a 6-atom Rh cluster on Si(111), with one CH3 on each top Si atom, lowest form found, unreacted with the surface by HSE06+D3(BJ)//r2SCAN+rVV10 (remark: the same calculation in r2SCAN+rVV10 missed its lab check; an atom lies within the surface; the lowest form lies wholly beneath the top layer; the flat form isn't level) -> energy released per atom on forming the adsorbed cluster from free gas-phase atoms (positive if exothermic) 5.31 eV, fragmentation energy, N → 4 + 2 atoms, both fragments adsorbed 1.53 eV